Ag₂CdGeSe₃Te (Cm), under biaxial strain of -0.8% in the (010) plane
functional: DFT-HSE06
calculated E_gap: 0.74 eV

barium silver phosphide BaAgP (P6̄m2)
functional: DFT-HSE06
calculated E_gap: 0.71 eV

ScRu₂GeP (I4mm)
functional: TM
calculated E_gap: 0.00 eV

MoCoRh5Ge (Pmmm)
functional: DFT-r2SCAN
calculated E_gap: 0.00 eV